Calculated properties

| Crystal | Case | Method | Remark | Result |
|---|---|---|---|---|
| F_O defect in amorphous InGaZnO4 | at an O site originally bonded to Ga at 1.84 Å, Ga at 1.88 Å, Zn at 2.03 Å | DD-PBE0 | a learned potential made the glass; not checked against measurements; one site in one model | reaction energy of filling the O vacancy (negative if favourable) (from ½F2, charge 0 when empty and +1 when filled, Fermi level at the conduction band minimum) -3.75 eV; reaction energy of filling the O vacancy (negative if favourable) (from ½F2, charge +2 when empty and +1 when filled, Fermi level at the conduction band minimum) -4.68 eV |
| a-InGaZnO (In:Ga:Zn = 2:1:2) with one O atom replaced by N | mean over sites | HSE06 (relaxed in HSE06) | a learned potential made the glass; not checked against measurements, and a related check on crystals missed | reaction energy of filling the O vacancy (negative if favourable) (from ½N2, charge 0 when empty and -1 when filled, Fermi level at the conduction band minimum) 0.37 eV |
| a-InGaZnO (In:Ga:Zn = 3:2:1) with one O atom replaced by N | at an O site originally bonded to Ga at 1.86 Å, Ga at 1.95 Å, In at 2.15 Å | HSE06 (relaxed in HSE06) | a learned potential made the glass; not checked against measurements, and a related check on crystals missed; one site in one model | reaction energy of filling the O vacancy (negative if favourable) (from ½N2, charge 0 when empty and -1 when filled, Fermi level at the conduction band minimum) -0.26 eV; reaction energy of filling the O vacancy (negative if favourable) (from ½N2, charge +2 when empty and -1 when filled, Fermi level at the conduction band minimum) 0.27 eV |
| a-InGaZnO (In:Ga:Zn = 1:3:2) with one O atom replaced by N | at an O site originally bonded to Ga at 1.82 Å, Zn at 1.99 Å, Zn at 2.00 Å, Zn at 2.02 Å | r2SCAN | a learned potential made the glass; not checked against measurements, and a related check on crystals missed; one site in one model | reaction energy of filling the O vacancy (negative if favourable) (from ½N2, charge 0 when empty and -1 when filled, Fermi level at the conduction band minimum) 0.05 eV; reaction energy of filling the O vacancy (negative if favourable) (from ½N2, charge +2 when empty and -1 when filled, Fermi level at the conduction band minimum) 0.19 eV |
| a-InGaZnO (In:Ga:Zn = 2:3:1) with one O atom replaced by F | at an O site originally bonded to Ga at 1.86 Å, Zn at 2.05 Å, In at 2.10 Å, In at 2.30 Å | HSE06 (relaxed in HSE06) | a learned potential made the glass; not checked against measurements; one site in one model | reaction energy of filling the O vacancy (negative if favourable) (from ½F2, charge 0 when empty and +1 when filled, Fermi level at the conduction band minimum) -3.89 eV; reaction energy of filling the O vacancy (negative if favourable) (from ½F2, charge +2 when empty and +1 when filled, Fermi level at the conduction band minimum) -3.27 eV |